Relaxed structures from a DFT study of an As vacancy near the interface of Al2O3 on In-terminated InAs(001)

They can include metastable forms and reference structures, such as a clean host or a free molecule. Learned potentials proposed many of the starting structures, and made any amorphous part.

A periodic cell (Al62As39H2In48O104, charge +1), relaxed in HSE06:
255
Lattice="12.2171 0 0 0 12.2171 0 -0.1269 -0.2775 28.9809" pbc="T T T"
In 3.293 5.498 0.019
In 2.688 0.205 0.318
In 6.327 8.795 0.499
In 11.95 9.044 0.525
In 6.147 3.055 0.626
In 8.971 6.196 0.619
In 9.286 11.817 0.652
As 1.404 4.236 1.467
As 4.468 7.367 1.656
As 1.462 10.615 1.798
As 10.747 1.373 1.899
As 4.405 1.524 1.875
As 7.433 10.632 2.016
As 7.555 4.62 2.144
As 10.636 7.491 2.157
In 0.097 5.847 3.244
In 3.03 9.015 3.209
In 5.927 -0.009 3.441
In 9.165 2.964 3.37
In 2.876 3.055 3.35
In 5.928 6.098 3.496
In 9.068 9.126 3.491
In 0.044 12.121 3.451
As 1.516 7.497 4.801
As 7.583 1.462 4.906
As 10.732 4.448 4.885
As 4.468 10.549 4.873
As 1.486 1.477 4.972
As 4.46 4.48 4.953
As 7.535 7.582 4.976
As 10.62 10.701 4.978
In 9.1 5.949 6.338
In -0.028 9.067 6.31
In 3.008 6.062 6.433
In 3.004 12.11 6.417
In 12.089 2.897 6.494
In 6.071 2.974 6.455
In 6.05 9.135 6.458
In 9.103 0.036 6.552
As 10.576 7.571 7.844
As 1.503 4.418 7.934
As 1.442 10.601 7.918
As 4.539 1.407 7.958
As 7.629 4.489 7.982
As 4.534 7.583 7.959
As 7.58 10.638 8.003
As 10.528 1.627 8.196
In 0.22 6.312 9.099
In 6.069 6.03 9.434
In 3.086 9.195 9.436
In 12.077 12.1 9.42
In 6.096 -0.029 9.54
In 3.048 2.944 9.505
In 9.073 9.04 9.486
In 9.137 3.352 9.905
As 1.616 7.541 10.874
As 1.452 1.361 10.961
As 4.644 4.375 10.988
As 7.626 7.444 11.011
As 10.65 10.536 10.974
As 7.622 1.497 11.081
As 4.587 10.629 11.064
In 9.174 5.573 12.186
In 3.056 5.91 12.358
In 0.018 8.957 12.371
In 9.1 12.054 12.481
In 2.994 -0.098 12.576
In 6.092 8.977 12.551
In 6.043 2.857 12.704
In 0.195 2.448 12.951
As 10.827 7.202 13.639
As 4.401 7.485 13.921
As 1.508 4.432 13.971
As 1.438 10.496 13.977
As 7.581 10.589 14.004
As 7.524 4.524 14.139
As 4.45 1.362 14.24
As 10.619 1.101 14.289
In 9.316 8.898 14.99
In 8.763 2.604 15.399
In -0.012 5.907 15.509
H 8.223 7.626 15.521
In 3.22 3.271 15.585
In 5.761 5.98 15.626
In 2.953 9.097 15.579
In 5.901 11.858 15.714
In 12.031 11.515 15.764
O 7.206 1.31 15.993
O 4.774 10.048 16.101
O 11.004 9.73 16.167
O 4.016 5.019 16.508
O 10.932 4.996 16.725
O 1.388 6.726 16.928
O 6.455 7.528 16.889
O 3.83 7.686 17.139
O 1.164 0.033 17.231
Al 5.228 8.737 17.201
O 2.375 2.585 17.357
O 8.912 2.616 17.435
O 8.569 9.651 17.4
O 9.755 7.546 17.487
O 1.718 9.595 17.464
Al 3.022 6.119 17.586
Al 8.005 7.95 17.629
O 8.147 5.245 17.748
Al 9.811 5.805 17.709
Al 7.262 1.331 17.767
O 11.446 1.759 17.8
Al 10.543 9.157 17.785
O 6.006 0.05 17.904
Al 0.908 1.649 17.945
Al 1.225 8.055 18.108
Al 1.854 11.105 18.389
O 8.644 0.425 18.451
Al 8.187 3.731 18.587
O 5.817 9.617 18.563
Al 8.715 10.932 18.581
Al 9.976 1.717 18.725
O 6.697 2.748 18.737
O 10.486 10.688 18.758
O 2.59 4.874 18.94
O 11.886 8.43 18.858
O 3.445 11.39 18.872
Al 2.905 3.132 18.981
Al 5.123 11.197 18.97
O 2.378 7.356 19.263
O 7.594 7.627 19.348
O 5.528 5.1 19.429
O 9.963 5.804 19.466
O 1.565 2.125 19.603
O 9.176 2.988 19.866
Al 6.342 6.484 19.939
O 0.804 11.521 19.878
O 8.045 10.207 19.982
O 4.207 2.632 20.089
Al 5.781 3.514 20.055
Al 11.211 11.494 20.145
Al 6.573 9.152 20.206
O 10.616 0.914 20.312
O 0.191 6.183 20.311
O 5.24 7.832 20.288
Al 1.901 5.696 20.407
O 11.514 3.392 20.468
Al 11.604 7.833 20.539
Al 3.527 7.912 20.502
Al 11.1 5.037 20.55
O 5.536 10.756 20.741
Al 9.018 6.612 20.792
O 9.867 8.147 20.933
Al 0.792 2.795 21.047
O 2.961 9.414 21.211
O 7.431 6.07 21.278
Al 1.538 -0.058 21.415
Al 10.08 2.37 21.368
O 3.079 6.507 21.46
Al 8.923 9.718 21.452
O 10.6 10.522 21.509
O 3.293 0.075 21.595
Al 4.221 1.633 21.641
O 6.679 3.572 21.58
O 1.675 4.238 21.564
O 5.92 1.072 21.65
O 10.083 5.55 21.87
O 0.283 8.29 21.928
O 7.339 8.793 21.934
Al 4.079 10.639 21.908
O 0.831 1.395 22.107
Al 6.598 11.737 22.254
O 8.754 1.662 22.353
O 8.269 11.147 22.374
Al 1.643 9.334 22.481
O 0.837 10.935 22.452
Al 7.061 2.168 22.608
Al 7.063 5.142 22.739
O 3.827 2.689 22.93
O 10.982 2.95 22.906
Al 4.009 6.408 22.937
O 5.254 5.165 22.985
O 4.817 7.912 23.111
Al 11.414 10.766 23.081
O 5.35 10.928 23.153
Al 1.466 4.595 23.348
O 0.098 5.634 23.406
Al 6.518 8.15 23.386
Al 8.972 0.196 23.457
O 10.842 0.205 23.499
O 8.454 4.353 23.525
Al 12.059 1.692 23.642
Al 10.405 5.014 23.588
O 3.013 10.392 23.579
O 7.14 0.58 23.79
Al -0.001 7.457 23.793
O 1.769 8.236 23.815
Al 4.776 3.731 23.908
O 2.82 5.582 24.024
O 7.2 6.618 23.992
O 6.336 2.861 24.177
O 11.486 9.377 24.159
O 1.058 3.151 24.264
O 10.455 6.767 24.294
Al 4.259 11.306 24.434
O 6.557 9.091 24.963
Al 2.649 9.183 25.044
O 8.921 11.356 24.968
O 4.478 0.677 25.05
Al 8.329 3.642 25.129
O 0.607 0.916 25.236
Al 6.483 1.293 25.331
O 10.063 4.172 25.329
O 4.487 4.529 25.537
Al 7.48 10.475 25.541
Al 3.399 5.966 25.705
O 0.385 7.553 25.682
O 3.565 7.765 25.738
Al 7.301 6.41 25.782
O 4.199 10.161 25.778
O 8.168 2.022 25.896
Al 1.303 2.472 25.863
Al 11.974 9.29 25.885
Al 10.435 6.908 26.022
O 1.423 10.171 25.985
O 7.245 4.633 26.172
Al 5.191 8.45 26.169
O 6.44 11.743 26.223
O 11.374 10.936 26.42
Al 0.67 11.795 26.409
O 8.737 7.101 26.508
Al 4.091 1.389 26.616
O 5.822 6.88 26.55
Al 9.691 11.189 26.564
O 5.624 2.253 26.693
O 2.752 2.371 26.723
Al 5.648 4.046 26.762
Al 10.91 4.052 26.848
O 10.721 8.448 26.911
O 8.421 9.969 26.935
O 0.193 3.155 27.022
O 11.412 5.732 27.04
O 2.306 5.696 27.07
Al 5.098 10.99 27.103
Al 0.756 6.632 27.16
Al 8.711 1.813 27.608
O 9.464 0.221 27.729
O 5.497 9.414 27.724
O 4.039 -0.019 27.751
Al 9.107 8.576 27.752
O 10.072 2.901 27.904
O 0.95 0.369 27.999
H 9.242 5.073 28.181
O 5.002 4.277 28.394
O 0.936 7.596 28.553
O 7.533 1.704 28.846
In 11.941 2.07 28.791
O 8.031 7.766 28.95
O 10.041 9.748 28.963

A periodic cell (Al124As79H4In96O208, charge +1), relaxed in HSE06:
511
Lattice="12.2171 12.2171 0 -12.2171 12.2171 0 -0.1269 -0.2775 28.9809" pbc="T T T"
In 3.313 5.477 0.023
In 3.295 17.719 0.023
O -2.066 22.254 0.044
In -9.494 12.431 0.317
In 2.682 12.409 0.321
In -5.881 8.792 0.493
In 6.312 8.775 0.51
In -0.263 9.025 0.524
In -0.264 21.265 0.528
In -3.256 6.186 0.607
In -2.917 11.811 0.626
In -6.041 15.262 0.629
In 6.132 15.264 0.621
In -3.263 18.384 0.59
In 9.26 11.839 0.671
As 1.423 4.222 1.47
As 1.404 16.444 1.45
As 4.458 7.345 1.664
As 4.478 19.581 1.65
As 1.455 10.601 1.797
As 1.48 22.833 1.78
As -1.465 13.577 1.886
As 10.746 13.589 1.907
As -7.789 13.737 1.875
As 4.384 13.733 1.868
As -4.771 10.631 1.999
As 7.408 10.624 2.009
As -1.586 7.472 2.142
As 7.543 16.827 2.133
As -1.578 19.661 2.11
As -4.667 16.832 2.157
In 0.085 5.83 3.249
In 3.005 8.988 3.219
In 0.094 18.043 3.24
In 3.033 21.225 3.203
In 2.846 15.253 3.346
In 2.891 3.039 3.358
In 9.048 9.066 3.424
In -6.277 12.188 3.443
In 5.892 12.183 3.431
In -3.05 15.166 3.364
In 9.154 15.174 3.369
In 0.045 24.323 3.438
In 5.901 6.072 3.514
In -3.148 9.115 3.484
In 0.022 12.088 3.459
In 5.928 18.306 3.495
As 1.494 7.476 4.809
As 1.526 19.689 4.788
As -1.498 4.433 4.883
As -7.741 10.53 4.868
As 4.442 10.529 4.87
As 10.621 10.613 4.89
As 7.558 13.65 4.871
As -4.634 13.671 4.904
As -1.495 16.657 4.883
As 4.435 16.683 4.924
As 4.422 4.481 4.981
As -4.684 7.573 4.969
As 7.508 7.577 4.963
As -1.6 10.661 4.999
As -10.721 13.671 4.952
As 1.461 13.677 4.968
In -3.144 18.162 6.328
In -0.034 21.25 6.292
In -3.093 5.975 6.353
In -0.062 8.996 6.369
In -9.209 12.093 6.412
In 2.968 12.08 6.419
In 9.066 12.114 6.423
In -6.166 15.179 6.445
In 6.029 15.16 6.41
In 3.015 18.264 6.439
In -0.078 2.915 6.477
In 2.928 6.031 6.487
In -6.165 9.115 6.465
In 6.001 9.097 6.467
In -3.126 12.228 6.548
In -0.143 15.106 6.497
As -1.664 19.781 7.833
As -1.596 7.479 7.926
As 1.411 10.58 7.925
As -7.693 13.62 7.949
As 4.519 13.597 7.941
As 1.493 16.628 7.928
As 7.59 16.678 7.907
As 1.454 22.767 7.891
As 1.419 4.463 7.998
As 4.482 7.562 7.973
As -4.645 10.623 8.01
As 7.538 10.613 7.984
As 10.58 13.622 7.971
As -4.624 16.712 7.971
As 4.568 19.75 7.975
As -1.715 13.842 8.188
In 0.177 18.502 9.097
In -9.133 9.147 9.421
In -0.165 12.097 9.418
In -0.093 24.274 9.423
In 2.974 2.922 9.469
In -0.144 5.942 9.523
In 6.012 6.007 9.452
In -3.124 9.005 9.456
In 9.046 9.036 9.476
In 2.984 9.12 9.468
In 6.033 12.134 9.548
In -6.149 12.176 9.528
In 3.029 15.133 9.489
In 9.063 15.162 9.495
In 6.097 18.185 9.476
In -3.115 15.579 9.884
As 1.481 7.505 10.886
As 1.571 19.739 10.867
As 1.404 1.382 10.967
As -4.618 7.478 11.027
As -1.592 10.533 10.967
As -7.699 10.65 11.042
As 1.452 13.561 10.958
As -7.681 16.609 10.987
As 4.604 16.579 10.989
As -4.628 19.664 10.998
As -1.603 22.761 10.961
As -1.652 4.398 11.104
As 4.509 10.595 11.065
As -4.647 13.738 11.06
As 7.561 13.669 11.071
In -3.073 17.803 12.166
In 2.963 5.955 12.396
In 0.041 9.04 12.42
In -3.16 12.06 12.428
In 3.011 18.116 12.36
In -0.02 21.18 12.352
In -6.205 8.999 12.493
In 6.069 8.994 12.539
In 9.111 12.09 12.508
In -9.297 12.156 12.55
In -0.121 2.803 12.59
In -3.121 5.988 12.649
In 2.978 12.119 12.615
In -6.255 15.098 12.665
In 6.039 15.118 12.698
In 0.189 14.672 12.927
As -1.413 19.418 13.637
As -1.381 7.504 13.924
As 4.388 7.508 13.927
As -4.737 10.636 13.937
As 4.348 19.718 13.893
As 1.445 4.43 13.966
As 7.568 10.601 13.992
As 1.496 16.632 13.997
As 1.396 22.72 13.954
As 1.369 10.619 14.071
As -4.75 16.755 14.099
As -1.653 13.356 14.22
As 10.663 13.427 14.217
As -7.814 13.582 14.214
As 7.452 16.759 14.243
As 4.458 13.603 14.254
In -2.896 21.146 14.979
In -3.024 9.134 15.174
In -3.527 14.82 15.331
In 8.774 14.8 15.401
In 3.166 3.278 15.537
In 0.011 5.927 15.536
In 2.956 9.149 15.545
In -0.029 18.13 15.51
In 5.754 5.993 15.617
H -3.981 7.67 15.634
In -9.315 9.107 15.555
In 5.643 18.216 15.638
H -3.992 19.894 15.574
In -6.374 11.856 15.682
In 5.906 11.864 15.722
In 3.185 15.464 15.652
In -0.224 23.796 15.706
In -0.27 11.738 15.898
O -5.061 13.53 15.981
O 7.205 13.532 16.015
O -7.499 10.056 16.097
O 4.776 10.057 16.135
O -1.222 21.991 16.16
O -1.236 9.907 16.284
O 4.037 4.99 16.488
O 3.943 17.238 16.548
O -1.287 17.203 16.728
O -1.322 5.117 16.761
O -5.85 7.514 16.9
O 6.453 7.518 16.918
O 1.424 6.676 16.976
O 1.329 18.943 16.963
O 3.759 19.9 17.094
O 3.835 7.667 17.162
Al -7.063 8.738 17.195
Al 5.221 8.729 17.22
O -11.1 12.267 17.219
O 1.295 12.252 17.241
O 2.383 2.583 17.343
O -3.942 9.753 17.252
O 8.581 9.677 17.409
O -3.247 14.824 17.358
O 2.324 14.815 17.43
O 8.899 14.87 17.448
O 1.755 9.562 17.463
O -2.439 19.781 17.483
O 1.707 21.832 17.466
Al 3.068 6.075 17.573
O -2.489 7.691 17.599
Al -4.284 8.011 17.579
Al 8.022 7.975 17.6
Al 2.962 18.343 17.632
Al -5.003 13.505 17.743
O -0.778 13.688 17.66
O -4.064 17.444 17.712
Al -2.409 18.032 17.691
O -0.768 1.833 17.822
Al -2.418 5.919 17.767
Al -1.484 9.142 17.847
Al 7.259 13.567 17.785
Al -1.668 21.407 17.782
Al 0.909 1.669 17.932
O -4.062 5.318 17.858
O -6.256 12.246 17.896
O 6.02 12.27 17.931
Al 0.906 13.815 18.01
Al 1.333 8.018 18.13
Al 1.217 20.296 18.117
Al -10.397 11.131 18.376
Al 1.908 11.068 18.376
O -3.593 12.604 18.379
Al -3.565 10.887 18.514
O 8.652 12.673 18.466
Al -4.008 15.911 18.508
O -6.55 9.591 18.6
O 5.852 9.607 18.571
Al 8.722 10.96 18.586
Al -2.252 13.862 18.613
Al 8.181 15.979 18.608
Al 9.977 13.976 18.734
O -5.513 14.954 18.684
O -1.807 10.599 18.8
O 10.49 10.72 18.761
O 6.696 14.981 18.761
O 2.639 4.849 18.943
O -0.221 8.408 18.903
O 3.477 11.332 18.926
O -8.823 11.459 18.894
O -0.327 20.694 18.881
Al 2.942 3.108 18.961
Al -7.153 11.203 18.972
Al 5.158 11.183 18.993
O 2.539 17.088 18.999
Al 2.802 15.34 19.081
O 2.389 19.585 19.249
O 2.434 7.323 19.31
O 7.65 7.62 19.343
O -4.696 7.69 19.305
O -6.66 17.308 19.41
O 5.505 17.324 19.448
O -2.282 18.031 19.448
O -2.176 5.887 19.508
O 1.597 2.114 19.596
O 1.462 14.321 19.675
O 0.81 11.454 19.84
O -3.079 15.103 19.791
O -3.018 3.042 19.882
Al -5.86 6.486 19.915
Al 6.376 6.476 19.904
O -4.207 10.195 19.949
O -11.424 11.542 19.885
O 8.069 10.22 19.989
Al -6.395 15.723 20.031
Al -0.999 11.442 20.124
Al 11.208 11.524 20.149
O -7.972 14.84 20.08
O 4.169 14.844 20.119
Al 5.745 15.734 20.063
Al -5.677 9.135 20.185
Al 6.611 9.15 20.213
O -1.573 13.089 20.215
O -0.723 15.661 20.212
O 0.247 6.15 20.335
O 5.291 7.821 20.287
O 10.607 13.155 20.322
O 0.174 18.453 20.328
Al 1.963 5.68 20.409
O -6.986 7.798 20.354
O -0.673 3.378 20.502
Al 3.585 7.883 20.528
Al -1.123 17.281 20.512
Al 1.848 17.878 20.462
Al 3.515 20.114 20.511
Al -1.075 5.023 20.554
Al -0.59 7.782 20.562
Al -0.602 20.096 20.562
O -6.69 10.777 20.743
Al -3.209 18.885 20.736
O 5.582 10.732 20.763
Al -3.146 6.584 20.868
O -2.335 20.4 20.935
Al 0.84 2.791 21.034
O -2.336 8.138 20.965
O -9.249 9.412 21.228
O 3.001 9.377 21.229
Al -2.129 14.522 21.225
Al 0.567 14.971 21.185
O -4.759 6.067 21.257
O -4.771 18.303 21.264
Al -2.128 2.392 21.384
Al -3.305 9.715 21.416
Al 1.609 12.078 21.359
Al -10.666 12.176 21.407
O 3.134 6.479 21.482
Al 8.946 9.743 21.462
O -1.61 10.503 21.503
O 10.621 10.549 21.524
O 3.029 18.725 21.482
O 1.731 4.218 21.567
O 3.358 12.226 21.583
O -8.909 12.308 21.61
O -6.256 13.296 21.624
Al -7.958 13.854 21.634
O -5.489 15.791 21.559
O 6.664 15.794 21.583
O 1.543 16.451 21.612
O 5.923 13.288 21.662
Al 4.207 13.827 21.659
O -2.094 5.508 21.889
O -4.89 8.811 21.935
O 7.378 8.797 21.942
Al -8.132 10.647 21.913
Al 4.124 10.594 21.927
O -2.11 17.829 21.856
O 0.301 8.244 21.953
O 0.282 20.537 21.972
O 0.836 1.408 22.11
O 1.032 13.509 22.128
Al -5.609 11.726 22.215
O -3.926 11.176 22.318
Al 6.611 11.739 22.263
O 0.868 10.871 22.41
O 8.287 11.162 22.384
O -3.381 13.925 22.376
O 8.759 13.895 22.36
Al 1.677 9.284 22.484
O -0.904 14.926 22.512
Al 1.663 21.577 22.505
O 0.86 23.177 22.461
Al -5.109 14.379 22.58
Al 7.06 14.393 22.611
Al -5.162 5.139 22.724
Al -5.127 17.379 22.717
O -1.243 2.982 22.95
O -8.319 14.905 22.938
Al 3.985 18.615 22.943
Al 4.048 6.409 22.961
O 3.833 14.883 22.952
O -6.92 17.388 22.987
O 5.237 17.38 22.981
O 4.852 7.92 23.107
Al -0.766 10.708 23.059
Al -0.78 23.021 23.093
O -7.422 7.899 23.156
O -6.846 10.936 23.15
O 5.385 10.909 23.176
Al 1.513 4.581 23.345
O 0.14 5.607 23.413
Al -5.713 8.148 23.379
Al 6.551 8.164 23.395
Al -3.205 12.404 23.432
Al 1.384 16.825 23.383
O -3.775 4.344 23.522
O -1.322 12.367 23.498
Al 8.98 12.432 23.469
O 10.853 12.454 23.51
O -3.701 16.656 23.505
O 0.027 17.897 23.5
Al -1.77 4.948 23.598
O -9.187 10.408 23.589
O 3.038 10.365 23.592
Al -0.017 13.759 23.586
Al -1.9 17.497 23.622
Al -0.141 1.714 23.652
Al 0.027 7.42 23.801
O 1.811 8.197 23.823
O -5.04 12.811 23.758
O 7.152 12.803 23.8
Al 0.002 19.758 23.815
Al 4.774 15.942 23.91
Al -7.38 15.955 23.913
O 1.767 20.489 23.853
O 2.861 5.562 24.032
O -5.02 6.617 23.973
O 2.777 17.805 24.034
O -4.985 18.852 24.003
O -0.699 9.34 24.159
O -5.787 15.116 24.157
O 6.337 15.079 24.188
O -0.702 21.654 24.195
O 1.087 3.143 24.264
O -1.731 6.721 24.293
O 1.017 15.345 24.264
O -1.811 19.159 24.32
Al -7.931 11.322 24.432
Al 4.276 11.291 24.442
O -3.277 11.344 24.938
O -5.654 9.091 24.956
O 6.586 9.091 24.98
O 8.939 11.368 24.98
O -7.696 12.913 25.035
Al -3.9 3.639 25.127
Al -9.547 9.211 25.068
Al 2.68 9.158 25.051
O 4.492 12.88 25.058
Al -3.87 15.87 25.082
O 0.629 0.922 25.243
O 0.692 13.073 25.217
O -2.16 4.153 25.34
Al -5.686 13.513 25.311
Al 6.486 13.509 25.34
O -2.11 16.414 25.251
O 4.54 4.538 25.538
Al -4.717 10.466 25.524
O 4.483 16.758 25.531
Al 7.499 10.482 25.556
Al 3.417 5.947 25.715
O 0.415 7.527 25.685
O 3.608 7.741 25.742
Al 3.392 18.192 25.704
O 0.348 19.794 25.709
Al -4.916 6.408 25.765
O 4.219 10.147 25.787
O -8 10.18 25.778
Al 1.314 14.661 25.849
Al -4.871 18.648 25.796
O 3.56 19.997 25.765
Al 1.325 2.475 25.871
Al -0.22 9.259 25.886
O -4.001 14.247 25.861
O 8.167 14.242 25.91
Al -0.226 21.551 25.925
Al -1.78 6.881 26.017
O 1.449 10.132 25.999
O 1.443 22.41 26.019
Al -1.74 19.2 26.065
O -4.979 4.635 26.168
Al 5.223 8.444 26.186
Al -7.017 8.454 26.167
O -5.744 11.747 26.202
O 6.452 11.743 26.236
O -4.922 16.862 26.157
O -0.819 10.914 26.405
Al -11.525 11.821 26.432
Al 0.704 11.757 26.413
O -6.39 6.883 26.539
O -3.478 7.098 26.486
Al -2.501 11.184 26.538
O -3.444 19.345 26.54
O -0.826 23.19 26.458
O 5.874 6.885 26.583
Al 9.703 11.21 26.579
Al -8.084 13.626 26.602
Al 4.094 13.599 26.619
O -6.546 14.485 26.659
O 5.622 14.472 26.697
O -9.428 14.604 26.708
O 2.763 14.593 26.711
Al -6.516 16.278 26.766
Al -1.283 16.272 26.791
Al 5.641 16.266 26.758
Al -1.303 4.037 26.855
O -1.482 8.423 26.901
O -3.77 9.965 26.912
O 0.202 3.147 27.021
O -0.8 5.716 27.044
O 8.441 9.983 26.951
O 0.201 15.355 26.993
O -0.802 17.955 27.033
O -1.471 20.717 26.981
O 2.321 5.675 27.072
Al -7.086 11.003 27.098
Al 5.108 10.986 27.113
O 2.303 17.914 27.069
Al 0.765 6.608 27.166
Al 0.764 18.851 27.173
Al -3.48 14.036 27.579
Al 8.713 14.04 27.622
Al -3.098 8.569 27.738
O -6.698 9.423 27.716
O 5.509 9.412 27.737
O -8.138 12.22 27.74
O -2.729 12.439 27.698
O 9.463 12.449 27.746
O 4.039 12.19 27.751
Al -3.106 20.82 27.804
O -2.135 2.902 27.925
O -2.13 15.137 27.86
O -11.231 12.615 28.011
O 0.959 12.577 27.989
H -3.05 17.26 28.141
H -3.001 5.074 28.157
O -7.183 16.485 28.391
O 4.997 16.496 28.39
O 0.945 7.576 28.556
O 0.948 19.809 28.566
In -0.255 2.085 28.818
O -4.664 13.925 28.81
In -0.272 14.295 28.777
O -4.181 7.763 28.93
O -2.163 9.741 28.943
O 7.529 13.918 28.855
O -4.189 19.982 28.973
